DFT results

| crystal | space group | method | remark | K/G | longitudinal sound velocity [km/s] | shear sound velocity [km/s] | Debye velocity [km/s] | Debye characteristic temperature [K] | amorphous limit of the lattice thermal conductivity [W/mK] | observed |
|---|---|---|---|---|---|---|---|---|---|---|
| NaNd2IrO6 | P21/c | DFT-r2SCAN | - | 2.24 | 5.11 | 2.70 | 3.02 | 383 | 1.1 | - |
| ordered Mg0.4Cd0.6Te0.2S0.8 | I-4m2, #119 | r2SCAN+rVV10 | - | 3.51 | 4.34 | 1.97 | 2.22 | 224 | 0.53 | - |
| Y4CoIn | F-43m | DFT-r2SCAN | metallic, and in good metals electrons carry most of the heat | 1.94 | 4.01 | 2.22 | 2.47 | 248 | 0.53 | - |
| ordered Hf0.5Zr0.5Co2 | F-43m, #216 | DFT-r2SCAN | metallic, and in good metals electrons carry most of the heat | 2.10 | 5.31 | 2.86 | 3.20 | 397 | 1.1 | - |
| In2ZnAg2S5 | Cm, #8 | DFT-r2SCAN | - | 3.40 | 4.26 | 1.96 | 2.21 | 230 | 0.56 | - |
| ZrRb2As2S6 | P-3, #147 | r2SCAN+rVV10 | - | 1.97 | 4.16 | 2.29 | 2.55 | 254 | 0.54 | - |
| B1 lanthanum bismuthide | - | r2SCAN+rVV10 | metallic, and in good metals electrons carry most of the heat | 1.72 | 3.45 | 1.98 | 2.20 | 197 | 0.38 | Debye temperature 179 K (NaCl type, calorimetric, extrapolated to 0 K) |
| La2CoSnO6 | P21/c | r2SCAN+U | - | 2.46 | 5.88 | 3.02 | 3.38 | 427 | 1.2 | - |